Simulation summary

| compound | theory | remark | hopping diffusion barrier in the easiest direction [eV] | barrier for exchange with a surface atom [eV] |
|---|---|---|---|---|
| single iron atom on the (100) face of nickel | RPBE | the same calculation in r2SCAN+rVV10 missed its lab check on barriers | 0.701 | 1.063 |